Calculated properties

Cu3S2Cl2 in P2/m was studied in r²SCAN, where its average partial charge on copper by Bader partitioning equals 0.69 e, its average partial charge on sulfur by Bader partitioning equals -0.39 e and its average partial charge on chlorine by Bader partitioning equals -0.65 e.

Within r²SCAN, SnPt₃ in #194 is found to have an average partial charge on platinum by Bader partitioning of -0.41 e and an average partial charge on tin by Bader partitioning of 1.23 e.

Within r²SCAN, ZnRhRuTi in #216 is found to have an average partial charge on titanium by Bader partitioning of 1.50 e, an average partial charge on ruthenium by Bader partitioning of -0.82 e, an average partial charge on rhodium by Bader partitioning of -0.95 e and an average partial charge on zinc by Bader partitioning of 0.26 e.

Within r²SCAN, InNi₂Dy₄Ge₄ in #12 is found to have an average partial charge on dysprosium by Bader partitioning of 1.49 e, an average partial charge on nickel by Bader partitioning of -0.57 e, an average partial charge on indium by Bader partitioning of -0.52 e and an average partial charge on germanium by Bader partitioning of -1.08 e.

Within r²SCAN+rVV10, Ge₃AsTe₄ in #44 is found to have an average partial charge on germanium by Bader partitioning of 0.38 e, an average partial charge on arsenic by Bader partitioning of -0.02 e and an average partial charge on tellurium by Bader partitioning of -0.28 e.

ordered Sc₃.₅Ga₁.₅N in #65 was studied in r²SCAN, where its average partial charge on scandium by Bader partitioning equals 1.46 e, its average partial charge on gallium by Bader partitioning equals -2.05 e and its average partial charge on nitrogen by Bader partitioning equals -2.05 e.

Within r²SCAN+rVV10, OsTl₂Cl₄F₂ in #12 is found to have an average partial charge on thallium by Bader partitioning of 0.81 e, an average partial charge on osmium by Bader partitioning of 1.83 e, an average partial charge on chlorine by Bader partitioning of -0.53 e and an average partial charge on fluorine by Bader partitioning of -0.66 e.

IrCo in #12 was studied in r²SCAN, where its average partial charge on cobalt by Bader partitioning equals 0.43 e and its average partial charge on iridium by Bader partitioning equals -0.43 e.

Within r²SCAN+U, NpNiCaO₆ in #15 is found to have an average partial charge on calcium by Bader partitioning of 1.67 e, an average partial charge on nickel by Bader partitioning of 1.46 e, an average partial charge on neptunium by Bader partitioning of 2.93 e and an average partial charge on oxygen by Bader partitioning of -1.01 e.

Within r²SCAN, SnBeN₂ in #33 is found to have an average partial charge on beryllium by Bader partitioning of 1.73 e, an average partial charge on tin by Bader partitioning of 1.99 e and an average partial charge on nitrogen by Bader partitioning of -1.86 e.

K3AgMn2Br8 in P-3m1 was studied in r²SCAN+U+rVV10, where its average partial charge on potassium by Bader partitioning equals 0.89 e, its average partial charge on silver by Bader partitioning equals 0.55 e, its average partial charge on manganese by Bader partitioning equals 1.29 e and its average partial charge on bromine by Bader partitioning equals -0.72 e.

Within r²SCAN, CdSrCsF₆ in #74 is found to have an average partial charge on cesium by Bader partitioning of 0.94 e, an average partial charge on strontium by Bader partitioning of 1.73 e, an average partial charge on cadmium by Bader partitioning of 1.65 e and an average partial charge on fluorine by Bader partitioning of -0.72 e.

TlKSO₄ in #11 was studied in r²SCAN, where its average partial charge on potassium by Bader partitioning equals 0.88 e, its average partial charge on thallium by Bader partitioning equals 0.84 e, its average partial charge on sulfur by Bader partitioning equals 4.02 e and its average partial charge on oxygen by Bader partitioning equals -1.44 e.

Within r²SCAN, YKHP₃O₁₀ in #2 is found to have an average partial charge on potassium by Bader partitioning of 0.91 e, an average partial charge on yttrium by Bader partitioning of 2.38 e, an average partial charge on hydrogen by Bader partitioning of 0.67 e, an average partial charge on phosphorus by Bader partitioning of 3.87 e and an average partial charge on oxygen by Bader partitioning of -1.56 e.

Rb₄GeP₄S₁₂ in #15 was studied in r²SCAN+rVV10, where its average partial charge on rubidium by Bader partitioning equals 0.84 e, its average partial charge on germanium by Bader partitioning equals 1.39 e, its average partial charge on phosphorus by Bader partitioning equals 1.47 e and its average partial charge on sulfur by Bader partitioning equals -0.89 e.

Within r²SCAN+U, V₃Cr₃Li₄O₁₂ in #2 is found to have an average partial charge on lithium by Bader partitioning of 0.91 e, an average partial charge on chromium by Bader partitioning of 1.82 e, an average partial charge on vanadium by Bader partitioning of 2.09 e and an average partial charge on oxygen by Bader partitioning of -1.28 e.

Zn₂₃La₆Ge in #225 was studied in r²SCAN, where its average partial charge on lanthanum by Bader partitioning equals 1.35 e, its average partial charge on zinc by Bader partitioning equals -0.28 e and its average partial charge on germanium by Bader partitioning equals -1.65 e.

Within r²SCAN, Ta5Ga2Sb in Fmmm is found to have an average partial charge on tantalum by Bader partitioning of 0.60 e, an average partial charge on gallium by Bader partitioning of -0.93 e and an average partial charge on antimony by Bader partitioning of -1.15 e.

Within r²SCAN+U, Ce6AmO12 in R-3 is found to have an average partial charge on cerium by Bader partitioning of 2.27 e, an average partial charge on americium by Bader partitioning of 2.15 e and an average partial charge on oxygen by Bader partitioning of -1.32 e.

Within r²SCAN+U+rVV10, Mn₂Tl₃RbCl₉ in #164 is found to have an average partial charge on rubidium by Bader partitioning of 0.88 e, an average partial charge on thallium by Bader partitioning of 0.79 e, an average partial charge on manganese by Bader partitioning of 1.52 e and an average partial charge on chlorine by Bader partitioning of -0.70 e.

Within r²SCAN, Y4Ag3In2 in C2/m is found to have an average partial charge on yttrium by Bader partitioning of 1.52 e, an average partial charge on silver by Bader partitioning of -1.24 e and an average partial charge on indium by Bader partitioning of -1.18 e.

α-sodium aluminate in #166 was studied in r²SCAN, where its average partial charge on sodium by Bader partitioning equals 0.86 e, its average partial charge on aluminum by Bader partitioning equals 2.58 e and its average partial charge on oxygen by Bader partitioning equals -1.72 e.

Mg₂Ca in #139 was studied in r²SCAN, where its average partial charge on calcium by Bader partitioning equals 1.20 e and its average partial charge on magnesium by Bader partitioning equals -0.60 e.

hexagonal tantalum disilicide was studied in r²SCAN, where its average partial charge on tantalum by Bader partitioning equals 0.95 e and its average partial charge on silicon by Bader partitioning equals -0.48 e.

Within r²SCAN, Rh₂HfLa in #63 is found to have an average partial charge on lanthanum by Bader partitioning of 1.25 e, an average partial charge on hafnium by Bader partitioning of 1.66 e and an average partial charge on rhodium by Bader partitioning of -1.45 e.

Within r²SCAN+U, Sn₂Co₂BaO₇ in #12 is found to have an average partial charge on barium by Bader partitioning of 1.59 e, an average partial charge on cobalt by Bader partitioning of 1.38 e, an average partial charge on tin by Bader partitioning of 2.58 e and an average partial charge on oxygen by Bader partitioning of -1.36 e.

Within r²SCAN, scandium monoxide (ScO) in #59 is found to have an average partial charge on scandium by Bader partitioning of 1.47 e and an average partial charge on oxygen by Bader partitioning of -1.47 e.

Within r²SCAN, Ca₃PbC₄O₁₂ in #155 is found to have an average partial charge on calcium by Bader partitioning of 1.67 e, an average partial charge on lead by Bader partitioning of 1.53 e, an average partial charge on carbon by Bader partitioning of 2.37 e and an average partial charge on oxygen by Bader partitioning of -1.34 e.

Mn₃Ca₂O₈ in #12 was studied in r²SCAN+U, where its average partial charge on calcium by Bader partitioning equals 1.62 e, its average partial charge on manganese by Bader partitioning equals 2.00 e and its average partial charge on oxygen by Bader partitioning equals -1.16 e.

C₃H₆N₂O₄ in #14 was studied in r²SCAN+rVV10, where its average partial charge on carbon by Bader partitioning equals 0.86 e, its average partial charge on hydrogen by Bader partitioning equals 0.13 e, its average partial charge on oxygen by Bader partitioning equals -0.83 e and its average partial charge on nitrogen by Bader partitioning equals -0.03 e.

Within r²SCAN, InZnPd₂Sc₄ in #166 is found to have an average partial charge on scandium by Bader partitioning of 1.53 e, an average partial charge on palladium by Bader partitioning of -1.86 e, an average partial charge on zinc by Bader partitioning of -1.25 e and an average partial charge on indium by Bader partitioning of -1.14 e.

Sc5Sb in P-62m was studied in r²SCAN, where its average partial charge on scandium by Bader partitioning equals 0.46 e and its average partial charge on antimony by Bader partitioning equals -2.28 e.